the RPA on a reaction (on r2SCAN's orbitals) gives the lanthanum ruthenium silicide LaRuSi2 (No. 11) a ΔE_RPA for loss of La as the elemental solid of 1.73 eV per La atom.